Computed values

Calculations on yttrium-doped rocksalt ZnO, dopant site fraction 8.33%, compensating cation-vacancy site fraction 4.17% (no applied stress, one SQS realization with cell contents Zn₄₂Y₄O₄₈) with HSE06 on r2SCAN+rVV10 geometries (remark: the same calculation in r2SCAN+rVV10 missed its lab check) yield a total energy relative to the wurtzite structure of 171.4 meV per formula unit.

Calculations on a C atom (in C4H11NSi; bonded to 2 H, N and C; one of 2 alike) of the adsorbed product of the step O-SiH2(NEt2)* + H → O-SiH(NEt2)* + H2 (earlier: SiH2(NEt2)2 binds at O-H and loses NEt2 as HNEt2) on OH-terminated α-cristobalite SiO₂(101) bearing 4.9 single Si–OH groups per square nanometer (coverage 0.61 × 10¹⁴ cm⁻²) with PBEsol ΔSCF on r2SCAN+rVV10 geometries (remark: not checked against measurements; the product may have lower forms) yield a C 1s XPS binding-energy shift from gaseous BDEAS C bonded to 2 H, N and C of 0.00 eV.

Calculations on the reaction Sb(CH3)3(g) → Sb(CH3)2* + CH3* (dissociative adsorption) at the two atoms of one dimer (bare As and bare As) on pristine GaAs(001) c(4×4)β (central dimer of the block, 1.28 nm² surface cell) with RPBE//r2SCAN+rVV10 (remark: r2SCAN+rVV10 missed its lab check on barriers; one fragment hasn't reached its own site) yield an activation energy from the adsorbed state of 2.40 eV, a transition-state energy relative to the separated reactants of 2.57 eV and an overall reaction barrier, maximum energy rise from any state to a subsequent state of 2.57 eV.

With dielectric-dependent r2SCAN hybrid on r2SCAN geometries, we obtain for Li interstitial at the 30° Shockley partial dislocation in Si (Fd3̄m) (Burgers vector 1/6⟨112⟩, line along ⟨110⟩, glide plane (111), core structure: glide set, with its core atoms paired along the line, one defect per 15.4 Å of line) (remark: the same calculation in r2SCAN missed its lab check) a defect–dislocation binding energy for q = +1, positive for attraction of 0.48 eV.

Calculations on aqueous [Sb(O2)(OH)5]²⁻ (octahedral, singlet, ligand bound by 1 O; ligand, in any protonation state: peroxide) with ωB97M-V/SMD//B3LYP-D4 with 12 explicit outer waters yield a net IAO charge on the outer-sphere waters of -0.63 e.

Calculations on an O atom (neighbours Ga at 1.93 Å (which has 4 O), Ga at 1.94 Å (4 O), Ga at 1.97 Å (4 O), Zn at 2.20 Å (4 O); 1.89 Å from the defect) at an O vacancy (charge +2; the missing O was bonded to 2 Ga and 1 Zn; nearest metals Ga at 1.7 Å, Ga at 2.0 Å, Zn at 2.3 Å, Ga at 2.6 Å and Ga at 2.7 Å) in a-GaZnO (Ga:Zn = 1:1) with HSE06 ΔSCF on r2SCAN geometries (remark: not checked against measurements; a learned potential made the glass; without the cell's charged background, about 0.2 eV higher per unit of positive charge) yield an O 1s core-level shift (CLS) from the mean O binding energy in the pristine film of 1.12 eV.

Calculations on a Ba_Zn center in MgZnO₂ (Pmc2₁) (ordered alloy) with r2SCAN with HSE06 band edges + a polaron self-interaction correction (remark: such peaks were too low in GaN) yield a vertical emission energy for radiative electron capture by the +1 state of 2.43 eV.

With binary-encounter-Bethe (BEB) theory on G0W0 levels//ωB97X-D3(BJ), we obtain for gaseous GeCl3(OAc) (name: (acetato)trichlorogermane) (remark: not checked against measurements) a k_iz (Maxwellian, T_e = 2 eV) of 2.4e-16 m³/s, a k_iz (Maxwellian, T_e = 3 eV) of 2.6e-15 m³/s, a k_iz (Maxwellian, T_e = 5 eV) of 2.1e-14 m³/s and a k_iz (Maxwellian, T_e = 10 eV) of 1.3e-13 m³/s.

Calculations on an F atom (bonded to C) of intact adsorbed CF on TiN(100) (clean surface) (coverage 0.86 × 10¹⁴ cm⁻²) with RPBE ΔSCF on r2SCAN+rVV10 geometries (remark: its lab check passed, but had no case like this; at best metastable, as a reacted form is lower) yield a BE(F 1s) relative to the Fermi edge with single-line experimental calibration of 685.48 eV.

Calculations on the reactant complex of the gas-phase abstraction Ti(CH3)2Cp2 + CH3 → Ti(CH2)(CH3)Cp2 + CH4 (spin multiplicity 2) with PW6B95-D3(BJ)//ωB97X-D3(BJ) (remark: not checked against measurements) yield a H − H(separated reactants) at 298 K of -6.5 kJ mol⁻¹.

Calculations on a nearest-neighbor Sr_Zr–Ta_Zr pair in monoclinic ZrO₂ (P2₁/c) (net charge -1 e) with r²SCAN (remark: such values missed their lab check) yield an initial-state shift in O 1s core-electron binding energy (ΔCEBE) from its perfect-crystal value, for a single atom 3.2 Å from the defect center of -0.30 eV, an initial-state shift in O 1s core-electron binding energy (ΔCEBE) from its perfect-crystal value, for a single atom 3.3 Å from the defect center of -0.55 eV, an initial-state shift in O 1s core-electron binding energy (ΔCEBE) from its perfect-crystal value, for a single atom 3.4 Å from the defect center of 0.04 eV, an initial-state shift in O 1s core-electron binding energy (ΔCEBE) from its perfect-crystal value, for a single atom 3.6 Å from the defect center of -0.56 eV, an initial-state shift in O 1s core-electron binding energy (ΔCEBE) from its perfect-crystal value, for a single atom 3.8 Å from the defect center of 0.10 eV and an initial-state shift in O 1s core-electron binding energy (ΔCEBE) from its perfect-crystal value, for a single atom 4.1 Å from the defect center of -0.59 eV.

With r2SCAN + T-matrix and Boltzmann transport, we obtain for a Sn_Zn center in ZnTe (1×10²⁰ cm⁻³ neutral defects, tin relaxed off-site into a vacancy–interstitial-like configuration) (remark: this method missed its lab check) an average phonon-defect relaxation rate 1/τ at 0.5 THz, mass mismatch only of 0.018 ns⁻¹, an average phonon-defect relaxation rate 1/τ at 1 THz, mass mismatch only of 0.69 ns⁻¹, an average phonon-defect relaxation rate 1/τ at 1.5 THz, mass mismatch only of 12 ns⁻¹ and an average phonon-defect relaxation rate 1/τ at 2 THz, mass mismatch only of 8.4 ns⁻¹.

With harmonic transition-state theory on RPBE//rev-vdW-DF2, we obtain for the reaction MoCl4* + SiH3* → MoCl3* + SiH3Cl* on Mo/Si-terminated tetragonal MoSi2(110) a log10 of the forward rate constant in s⁻¹ at 200 °C, per site at unit coverages of 4.8, a log10 of the forward rate constant in s⁻¹ at 300 °C, per site at unit coverages of 6.3, a log10 of the forward rate constant in s⁻¹ at 400 °C, per site at unit coverages of 7.4 and a log10 of the site-normalized backward rate constant in s⁻¹ at unit coverages, 300 °C of 8.9.

With transition-state theory with Eckart tunneling on ωB97M-V//ωB97X-D3(BJ), we obtain for the gas-phase formation of SiBr₃Cl and SiBrCl₃ from SiBr₄ and SiCl₄ via ligand exchange (remark: not checked against measurements) a log10 of the ratio of reaction rate to collision rate at 100 °C in the high-pressure limit of -35.2, a log10 of the ratio of reaction rate to collision rate at 200 °C in the high-pressure limit of -28.8, a log10 of the ratio of reaction rate to collision rate at 300 °C in the high-pressure limit of -24.7 and a log10 of the ratio of reaction rate to collision rate at 400 °C in the high-pressure limit of -21.8.

With r2SCAN with semicore states, we obtain for an O atom (bonded to 2 In and 1 Ga at 1.84 to 2.27 Å) in a-InGaO (In:Ga = 1:2) (defect-free, melt-quenched sample 7) (remark: such values missed their lab check; a learned potential made the glass) a C_Q(¹⁷O) of 4.95 MHz.

Calculations on gaseous MgCp(NHtBu) (name: (tert-butylamido)(cyclopentadienyl)magnesium) with ωB97M-V without VV10//ωB97X-D3(BJ) yield a permanent dipole moment of 0.47 D.